First-principles data

We ran r²SCAN molecular dynamics on one impact of a neutral 25 eV Cl atom on uncovered (-111) face of HfO2 in the monoclinic phase (normal incidence, aimed 0.1 Å from the highest Hf atom, on a line passing 1.69 Å from O at the top and 0.10 Å from Hf 0.9 Å below the top, slab at 0 K, at the moment of greatest force on the projectile) (remark: the total energy wasn't well conserved; one trajectory, not a mean) and found that its kinetic energy of the projectile is 0.27 eV.

When the product complex of the gas-phase protolysis Nb(N(CH3)2)5 + CH3CH(CH3)OH → Nb(CH3CH(CH3)O)(N(CH3)2)4 + HN(CH3)2 (spin singlet) is calculated with ωB97X-D3(BJ), the Nb-N distance (bond that the reaction breaks) is 2.49 Å, the Nb-N Mayer bond order (bond that the reaction breaks) is 0.30, the H-O distance (bond that the reaction breaks) is 2.19 Å, the H-O Mayer bond order (bond that the reaction breaks) is 0.00, the Nb-O distance (bond that the reaction forms) is 1.98 Å and the Nb-O Mayer bond order (bond that the reaction forms) is 0.83.

When an O atom (bonded to 3 In; to 4 In without the defect; 3.42 Å from the defect) at interstitial H (charge +1; as a hydroxyl; nearest metals In at 2.4 Å, In at 2.6 Å, Ga at 2.8 Å, In at 2.8 Å and In at 3.0 Å) in indium gallium oxide (amorphous, 3 In per 1 Ga) is calculated with r2SCAN (remark: not checked against measurements; a learned potential made the glass; includes a lasting rearrangement of the glass; without the cell's charged background, about 0.2 eV higher per unit of positive charge; with the core hole its sign may differ), the initial-state O 1s binding-energy shift (relative to its element's mean in the defect-free film) is -0.53 eV and the initial-state O 1s binding-energy shift (relative to the same atom without the defect) is -0.82 eV.

We ran r²SCAN+rVV10 on the band of the rock of BH2 bonded to B and N (one mode per cell) at the reacting site after the step N-H* + B2H6 → N-B2H5* + H2 on β-Si3N4(0001) (NH2: 6.0 nm⁻², NH: 6.0 nm⁻²) (computational cell 1.5 nm² in area) (remark: such values missed their lab check in r2SCAN+rVV10; the product may have lower forms) and found that its harmonic wavenumber is 948 cm-1.

We ran HISS on a vacancy on the nitrogen sublattice complexed with beryllium on the aluminum site (V_N–Be_Al) in wurtzite AlN (spin-polarized, total moment 0 μB at charge state +2 and 1 μB at charge state +1) (remark: such values missed their lab check) and found that its relaxation energy (charge +2, from the geometry of charge +1) is 1.38 eV, its Huang Rhys factor (charge +2, from the geometry of charge +1) is 36, its effective phonon energy (charge +2, along the +2/+1 configuration coordinate) is 35 meV, its relaxation energy (charge +1, from the geometry of charge +2) is 1.39 eV, its Huang Rhys factor (charge +1, from the geometry of charge +2) is 34 and its effective phonon energy (charge +1, along the +2/+1 configuration coordinate) is 37 meV.

When the nearest metal to an H on metal at an O vacancy holding two H (charge 0) in amorphous oxide with a metal composition of In:Ga:Zn = 5:1:6 is calculated with r²SCAN ΔSCF (remark: not checked against measurements; a learned potential made the glass; some sites include a lasting rearrangement of the glass), the core-level Zn 2p binding-energy shift (relative to its element's mean in the defect-free film, mean over 6 sites where that is Zn) is 0.09 eV, the core-level Zn 2p binding-energy shift (relative to its element's mean in the defect-free film, lowest of 6 sites where that is Zn) is -0.14 eV, the core-level Zn 2p binding-energy shift (relative to its element's mean in the defect-free film, highest of 6 sites where that is Zn) is 0.37 eV, the scatter (1σ) of the core-level Zn 2p binding-energy shift (over 6 sites where that is Zn) is 0.19 eV, the core-level Zn 2p binding-energy shift (relative to its element's mean in the defect-free film, mean over the 3 sites where it's bonded to 3 O and 1 H) is 0.26 eV and the core-level Zn 2p binding-energy shift (relative to its element's mean in the defect-free film, mean over the 3 sites where it's bonded to 4 O and 1 H) is -0.07 eV.

We ran HSE06 on r²SCAN geometries on a Zn atom (bonded to 5 O at 1.97 to 2.23 Å) in indium zinc oxide (amorphous, 1 In per 5 Zn) (defect-free, melt-quenched sample 4) (remark: such values missed their lab check; a learned potential made the glass) and found that its quadrupole coupling C_Q of ⁶⁷Zn is -16.4 MHz.

We ran LAK on r²SCAN geometries on an O atom (bonded to 3 In and 1 Zn; 2.99 Å from the defect) at an O vacancy holding one H (charge +1; as H on metal; the missing O was bonded to 3 In; nearest metals In at 2.0 Å, In at 2.3 Å, In at 2.4 Å, In at 3.1 Å and In at 3.2 Å) in indium zinc oxide (amorphous, 2 In per 1 Zn) (remark: such values missed their lab check; a learned potential made the glass; the structure isn't a minimum in HSE06; the sign means little, as η is near 1) and found that its quadrupole coupling C_Q of ¹⁷O is 3.21 MHz.

When the reaction Sr* + PMe3(g) → Sr(PMe3)* at a top Sr atom (originally bonded to 7 F) on SrF2(111) (1.29 nm² cell) is calculated with rev-vdW-DF2//r²SCAN+rVV10 (remark: not checked against measurements), the reaction energy of the ligand's uptake is -0.48 eV.

When the reaction MoF6* → MoF5* + F* on Mo(321) precovered with 5.4 Si per nm² (1.11 nm² cell) is calculated with RPBE//rev-vdW-DF2 (remark: further bonds break past the saddle), the activation barrier from the adsorbed reactant is 0.55 eV and the energy of the transition state relative to the gas-phase reactant is -0.65 eV.

We ran CCSD(T)//ωB97X-D3(BJ) on gaseous SnCl2(NMe3) (name: dichloro(trimethylamine)tin) (remark: not checked against measurements) and found that its vertical ionization energy is 8.88 eV, its adiabatic ionization energy is 8.39 eV, its adiabatic electron affinity (the anion is in loosely held pieces) is 0.60 eV and its anion vertical detachment energy (the anion is in loosely held pieces) is 1.90 eV.

When SiH3N(CH3)2 adsorbed on Co/Si-terminated CoSi(100) precovered with 3.4 N(CH3)2 per nm² (1.17 nm² cell) is calculated with rev-vdW-DF2 (remark: this method missed its lab check on clean surfaces; the layer rearranges into a higher form than its reference, and a lower one may exist; it may split as it lands), the adsorption energy (negative if bound) is -1.16 eV.

When interstitial Mn in zinc-blende BP in F-43m is calculated with r2SCAN, the Bader charge of the Mn atom (defect charge +2) is 0.93 e and the Bader charge of the Mn atom (defect charge -1) is 0.45 e.

When iridium on the zinc site (Ir_Zn) in ordered Mg0.5Zn0.5O in Pmc21 (ordered alloy) is calculated with G0W0 from r²SCAN + r²SCAN relaxation energies (remark: spin-orbit coupling matters here, and is left out; less sure for a partly filled d or f shell; an unsure finite-size correction; the host's gap may be too narrow; not converged with the cell's size; not checked against measurements), the transition level above valence band (+3/+2) is 0.86 eV.

We ran r²SCAN+rVV10 with HSE06 band edges on iodine on the tellurium site (I_Te) in 2H-MoTe2 (remark: this method missed its lab check) and found that its transition level above valence band (+1/0) is 1.01 eV and its transition level below conduction band (+1/0) is 0.18 eV.

We ran PBEsol on 6-atom Bi cluster on a free-standing MoS2 monolayer with 1/16 of the top-layer S atoms removed (best structure from the search, no reaction with the substrate) (remark: the same calculation in r2SCAN+rVV10 missed its lab check; each separated part has a vacancy of its own) and found that its binding energy per atom against isolated adatoms (positive if bound) is -0.66 eV, its energy to detach one atom as an isolated adatom is -0.52 eV, its energy to split into adsorbed clusters of 4 and 2 atoms is 0.91 eV and its energy to split into adsorbed clusters of 3 and 3 atoms is 1.71 eV.